| formula | space group | case | theory | result |
|---|---|---|---|---|
| orthorhombic Li3Cl2At | Imm2 | +2.4% biaxial strain parallel to (001), zero out-of-plane strain | HISS | computed Eg^dir 4.570 eV |
| monoclinic lutetium indium oxide Lu7InO12 | Pm | lattice fixed to that of Sc7InO12 | r²SCAN0 | computed Eg^dir 5.639 eV |
| HgZnS2 | I-42d | - | r²SCAN | electron effective mass 0.11 m_0 |
| TaNb3C4 | I4/mmm | - | HSE06 | mean density of states in a window of roughly ±0.4 eV centred on EF 0.275 states/eV per atom; highest Γ-point phonon frequency of the simulation cell 616.0 cm-1 |
| rhombohedral ordered Mg0.5Cd0.5O | R-3m | - | DD-RSH-CAM | computed Eg^dir 4.663 eV |
| β-Cu2HgI4 | I-42m | - | rVV10 | formation enthalpy -0.48 eV/atom |
| orthorhombic intermetallic La2NiZn | Amm2 | - | r²SCAN+rVV10 | average volume per atom 25.0 Å³ per atom |
| cubic RaSrMgMoO6 | F-43m | lattice fixed to that of BaSrMgMoO6 | r²SCAN | computed Eg^dir 2.568 eV |
| tetragonal Y2Ru2GeSi | P4mm | at a pressure of 4 GPa | LDA | mean density of states in a window of roughly ±0.2 eV centred on EF 0.714 states/eV per atom |
| wurtzite SiC | - | +1.5% equibiaxial strain in (11-20) | r²SCAN+rVV10 | strain-induced change in total energy 8.279 meV/atom; average in-plane stress (tensile positive) 8.406 GPa |
| tetradymite Bi2Te2S | - | [1-100], [0001] shear strain component = +3.38% | rVV10 | strain-induced change in total energy 2.062 meV/atom; shear stress τ 0.545 GPa |
| Sc3CoAl3Ge2 | P-62m | +1.5% biaxial strain in the (10-10) plane, other dimensions held | SevenNet-l3i5 (machine-learned potential) | strain-induced change in total energy 5.396 meV/atom; average in-plane stress (tensile positive) 3.273 GPa |